Computed values

compound; symmetry; system; functional; remark; result
trigonal Sc3RhCu2; P-3m1, #164; -; optB88-vdW; doubtful: it includes the strain energy of another functional's geometry; ΔHf -0.6 eV atom⁻¹
SnPtO4; C2/m; sheet, 3 layers; sX-LDA; -; CBM depth below vacuum 5.5 eV